| Compound | Symmetry | Functional | Remark | Harmonic average of the effective mass of holes over crystal directions [m_e] |
|---|---|---|---|---|
| FrLiCdTeSe | C222₁ | r²SCAN+SOC | - | 0.524 |
| NaInTe₂ | I4̄2d | r²SCAN | - | 0.472 |
| B₅P₃AsSb | R3m | r²SCAN | - | 0.318 |
| Cd₂SnSiP₄ | I4̄2m | r²SCAN+SOC | doubtful | 0.224 |